compound & space group & case & theory & remark & result & expt. \\
\hline
K2NiInF7 & Ima2 & - & PBE+U & - & ΔEf -2.84 eV per atom & - \\
PbGeMo2Te6 & R3 & +3% equibiaxial strain in (0001), other strain components zero & DFT (LDA) & - & net magnetic moment μ 0.40 μB per atom & - \\
BaSrZr2O6 & Amm2 & (001) biaxial strain, ε = +1.2% & DFT (PBEsol) & doubtful & reciprocal of the direction-averaged inverse hole effective mass 1.322 m0 & - \\
Ca3Tb4Mn4Sn13 & P4/m & - & DFT (PBE) & - & ΔEf -0.38 eV per atom & - \\
marcasite-type CoAs2 & - & - & DFT (PBE) & - & ΔEf -0.26 eV per atom & formation enthalpy = -22 kcal/mol (marcasite, 298 K) \\
PtPdGeSi & Pmn21 & under uniaxial strain of +1% in the [001] direction & DFT (PBE) & - & cell volume per atom 16.0 A^3/atom & - \\
4H-ZnS & P63mc & +1.6% biaxial strain in the (0001) plane & DFT (PBEsol) & - & lowest optical phonon frequency at Γ (imaginary shown as negative) 52.57 1/cm & - \\
Si5GeN8 & Cc & under uniaxial strain of -2.4% in the [100] direction & DFT (r2SCAN) & - & effective mass of electrons 0.51 m0 & - \\